Computed values

1. rutile titanium dioxide, molybdenum substituting for titanium, charge -1, spin 3/2, about D2h symmetry, nucleus: Ti with 6 O at 1.90 to 2.01 Å, 2.95 Å from the atom with the most spin, mean of 2 alike: HSE06 (remark: hardly checked against measurements for such a metal; much of the isotropic part may be the PAW potential's error; the orbital term is left out, and may be large) ⁴⁷Ti principal hyperfine coupling constant (smallest in magnitude) -0.30 MHz, ⁴⁷Ti hyperfine matrix eigenvalue with the second-largest absolute value -0.31 MHz, largest-magnitude principal value of the ⁴⁷Ti hyperfine tensor -0.74 MHz, core-polarization (CP) term of the ⁴⁷Ti contact hyperfine interaction 1.02 MHz